First-principles data

| Crystal | Symmetry | Functional | Result |
|---|---|---|---|
| Ba2HO3Sc | I4mm, no. 107 | r²SCAN+SOC | valence-band spin splitting 42 meV; SOC-induced conduction-band spin splitting 0.00 meV |
| C12H12O3S | P-1 | r²SCAN+SOC | valence-band spin splitting 0.00 meV; linear-in-k valence-band spin-splitting parameter 0.00 eV Å; SOC-induced conduction-band spin splitting 0.00 meV; conduction-band spin-splitting coefficient α 0.00 eV Å |